DFT results

According to r²SCAN, an In atom (bonded to 6 O; 3.02 Å from the defect) at interstitial H (charge -1; as a hydroxyl; nearest metals Zn at 2.4 Å, Zn at 2.5 Å, Zn at 2.6 Å, In at 2.6 Å and Ga at 2.8 Å) in a-InGaZnO₄ (remark: such values missed their lab check, which had only other elements; a learned potential made the glass; it may ionize in a larger cell; metals trap two of the electrons, and in HSE06 such forms are almost never as stable as charge +1) has a QCC C_Q for In-115 of -203 MHz and an asymmetry parameter η of the electric field gradient tensor of 0.59.